- β-Si3N4(0001) with 6.0 NH2 and 6.0 NH per nm², after 4.0 exchanges per nm² of NH2 for F, one impact of a neutral 25 eV Ar atom, incident along the normal, aimed at a point 0.1 Å from the highest Si atom, on a line that passes 0.54 Å from H 0.8 Å above the top and 0.95 Å from N at the top, slab at 0 K, at the moment of the greatest force on the projectile: r2SCAN+rVV10 on r2SCAN geometries (remark: not checked against measurements; one trajectory, not a mean) potential energy referenced to the undisturbed surface and a distant projectile 14.71 eV
- Si(100)-(2×1), with one H on each dimer atom, one impact of a neutral 5 eV H atom, incident along the normal, aimed at a point 0.1 Å from the highest Si atom, on a line that passes 0.58 Å from H 1.4 Å above the top and 0.10 Å from Si at the top, slab at 0 K, at the moment of the greatest force on the projectile: r2SCAN+rVV10 on r2SCAN geometries (remark: not checked against measurements; one trajectory, not a mean) potential energy referenced to the undisturbed surface and a distant projectile 2.52 eV
- initially bare TiN(100), after 11.2 exchanges per nm² of N for 2 O, one impact of a neutral 25 eV Ar atom, incident along the normal, on a line that passes 1.72 Å from O 0.4 Å above the top and 1.61 Å from O 0.2 Å above the top, slab at 0 K, at the moment of the greatest force on the projectile: r2SCAN+rVV10 on r2SCAN geometries (remark: not checked against measurements; one trajectory, not a mean) potential energy referenced to the undisturbed surface and a distant projectile 13.08 eV
- α-cristobalite SiO2(101) with 4.9 single silanols per nm², after adding 2.5 HCl per nm², one impact of a neutral 50 eV Ar atom, incident along the normal, on a line that passes 1.64 Å from O 0.3 Å below the top and 1.97 Å from H at the top, slab at 0 K, at the moment of the greatest force on the projectile: r2SCAN+rVV10 on r2SCAN geometries (remark: not checked against measurements; one trajectory, not a mean) potential energy referenced to the undisturbed surface and a distant projectile 21.98 eV
- rearranged form of amorphous Al2O3 with F, one impact of a neutral 50 eV Ar atom, incident along the normal, aimed at a point 0.1 Å from the middle of the widest gap between the top atoms, on a line that passes 0.39 Å from Al 1.4 Å below the top and 1.55 Å from O 0.9 Å below the top, slab at 0 K, at the moment of the greatest force on the projectile: r2SCAN+rVV10 on r2SCAN geometries (remark: not checked against measurements; one trajectory, not a mean; a learned potential made the glass) potential energy referenced to the undisturbed surface and a distant projectile 25.20 eV
- rearranged form of bare monoclinic HfO2(001), one impact of a neutral 25 eV Ar atom, incident along the normal, aimed at a point 0.1 Å from the highest Hf atom, on a line that passes 1.72 Å from O at the top and 0.10 Å from Hf 0.9 Å below the top, slab at 0 K, at the moment of the greatest force on the projectile: RPBE on r2SCAN geometries (remark: not checked against measurements; one trajectory, not a mean) potential energy referenced to the undisturbed surface and a distant projectile 21.06 eV
- unsupported monolayer h-BN, one impact of a neutral 50 eV Ar atom, incident at 30° from the normal, on a line that passes 1.01 Å from N at the top and 0.24 Å from B at the top, slab at 0 K, at the moment of the greatest force on the projectile: PBEsol on r2SCAN geometries (remark: not checked against measurements; one trajectory, not a mean) potential energy referenced to the undisturbed surface and a distant projectile 15.89 eV
- GaN(0001) with three Cl for every four top Ga atoms, one impact of a neutral 35 eV Ar atom, perpendicular incidence, path 1.42 Å from Cl lying 1.8 Å above the top and 0.16 Å from Ga lying 0.1 Å below the top, slab temperature 0 K, at the time of largest force on the projectile: PBEsol on r2SCAN geometries (remark: not checked against measurements; one trajectory, not a mean) potential energy referenced to the undisturbed surface and a distant projectile 13.48 eV
- WSe2 in the monolayer limit, one impact of a neutral 25 eV H atom, incident along the normal, aimed at a point 0.1 Å from the highest W atom, on a line that passes 1.84 Å from Se at the top and 1.87 Å from Se at the top, slab at 0 K, at the moment of the greatest force on the projectile: RPBE on r2SCAN geometries (remark: not checked against measurements; one trajectory, not a mean) potential energy referenced to the undisturbed surface and a distant projectile 25.13 eV